Calculated properties

near-interfacial C_i defect in the SiO2-on-4H-SiC(1-100) structure, d = 2.4 Å into 4H-SiC (interface 1), q = +2: 1 C + 2 Si bonded, q = -2: 1 C + 3 Si bonded; HSE06 (remark: one site in one model; its depth differs with its charge); net magnetic moment (spin only) in charge state -2 0.00 μB; d_min of the C atom (bond to C, q = -2) 1.478 Å; Q(C) from IAO analysis, charge state -2 -0.88 e